SrLaAuIn (F-43m) by r²SCAN -> La 5d orbital occupancy per atom 2.3, occupied La 5d band centre relative to EF -1.91 eV, La 4f orbital occupancy per atom 0.1, occupied La 4f band centre relative to EF -1.27 eV, Au 5d orbital occupancy per atom 9.7, occupied Au 5d band centre relative to EF -4.24 eV
LaMgIrGe2 (I-4m2) by r²SCAN -> Ge 4s orbital occupancy per atom 1.4, occupied Ge 4s band centre relative to EF -8.96 eV, Ge 4p orbital occupancy per atom 3.2, occupied Ge 4p band centre relative to EF -3.03 eV
Pd4Ge3Si (Pm) by r²SCAN -> Si 3p orbital occupancy per atom 2.6, occupied Si 3p band centre relative to EF -4.21 eV
BaAg2SnTeS3 (P1) by r2SCAN+rVV10 -> Ag 4d orbital occupancy per atom 9.8, mean energy of the filled silver 4d states measured from the valence band edge -4.21 eV, Ba 5p orbital occupancy per atom 6.0, mean energy of the filled barium 5p states measured from the valence band edge -13.64 eV, Sn 5s orbital occupancy per atom 1.2, mean energy of the filled tin 5s states measured from the valence band edge -9.33 eV
BaGa2SiSe6 (P1) by r2SCAN+rVV10 -> Se 4p orbital occupancy per atom 4.6, mean energy of the filled selenium 4p states measured from the valence band edge -2.09 eV
BaCaBe2(BO3)2F2 (P-3c1) by r²SCAN -> F 2p orbital occupancy per atom 5.7, mean energy of the filled fluorine 2p states measured from the valence band edge -3.15 eV
C13H9NO2 (P2_1) by r2SCAN+rVV10 -> C 2p orbital occupancy per atom 2.7, mean energy of the filled carbon 2p states measured from the valence band edge -5.16 eV, H 1s orbital occupancy per atom 0.7, mean energy of the filled hydrogen 1s states measured from the valence band edge -6.41 eV, O 2p orbital occupancy per atom 4.3, mean energy of the filled oxygen 2p states measured from the valence band edge -4.51 eV
BaSr2Pd2 (P4/mbm) by r²SCAN -> Ba 5p orbital occupancy per atom 6.0, occupied Ba 5p band centre relative to EF -14.06 eV, Pd 4d orbital occupancy per atom 9.7, occupied Pd 4d band centre relative to EF -2.52 eV
LaSc2Ga3 (P4/mmm) by r²SCAN -> La 5d orbital occupancy per atom 2.3, occupied La 5d band centre relative to EF -2.03 eV, La 4f orbital occupancy per atom 0.2, occupied La 4f band centre relative to EF -1.09 eV, Sc 3d orbital occupancy per atom 1.9, occupied Sc 3d band centre relative to EF -1.90 eV
La5Os2O12 (C2/m) by r²SCAN -> La 5d orbital occupancy per atom 1.1, mean energy of the filled lanthanum 5d states measured from the valence band edge -3.76 eV, La 4f orbital occupancy per atom 0.2, mean energy of the filled lanthanum 4f states measured from the valence band edge -2.83 eV, Os 5d orbital occupancy per atom 5.5, mean energy of the filled osmium 5d states measured from the valence band edge -4.67 eV
BaInF5 (C2/c) by r²SCAN -> Ba 5p orbital occupancy per atom 5.9, mean energy of the filled barium 5p states measured from the valence band edge -8.21 eV, In 5s orbital occupancy per atom 0.4, mean energy of the filled indium 5s states measured from the valence band edge -3.78 eV, In 5p orbital occupancy per atom 0.5, mean energy of the filled indium 5p states measured from the valence band edge -2.10 eV
Sr2Pt4ZnSn3 (P-4m2) by r²SCAN -> Pt 5d orbital occupancy per atom 9.2, occupied Pt 5d band centre relative to EF -3.32 eV, Zn 3d orbital occupancy per atom 10, occupied Zn 3d band centre relative to EF -7.28 eV, Sn 5s orbital occupancy per atom 1.5, occupied Sn 5s band centre relative to EF -7.85 eV